First-principles data

thermal ALD of PtSi on Si-terminated PtSi(011) (axes b < a < c) from Pt(acac)2, then SiH3Cl, doses: 10 Pa for 2 s then 100 Pa for 10 s, with 5 s purges, acac: acetylacetonate / a mean-field microkinetic model on optB88-vdW//rev-vdW-DF2 (worse than guessing on published processes) (remark: this model missed its lab check; the model has no sink for the precursor's carbon, so any that stays limits growth; saturation is unsure, as dense layers rebuild the surface; no growth of PtSi, with solid SiO2 favoured; that may be false, as this functional puts deposition too far uphill) / net growth per cycle (GPC) of Pt at 100 °C: 0.00 atoms/nm² / net growth per cycle (GPC) of Si at 100 °C: 0.00 atoms/nm² / net growth per cycle (GPC) of Pt at 400 °C: 0.00 atoms/nm² / net growth per cycle (GPC) of Si at 400 °C: 0.00 atoms/nm²